r2SCAN meta-GGA run on VNbMoP3 in R3, #146, -0.8% biaxial strain in the (0001) plane finished: εzz (z normal to the (0001) plane) = 0.608 %
HSE06 hybrid DFT run on ordered IrPTe0.75S0.25 in R3, #146, +1.5% biaxial strain in the (0001) plane finished: εzz (z normal to the (0001) plane) = -1.073 %
r2SCAN meta-GGA run on ordered Sn0.0625Ge0.75Si0.1875 in P3m1, #156, +3% biaxial strain in the (0001) plane finished: εzz (z normal to the (0001) plane) = -0.805 %
r2SCAN meta-GGA run on AcHgO6I in P312, +1.5% biaxial strain in the (0001) plane finished: εzz (z normal to the (0001) plane) = -1.824 %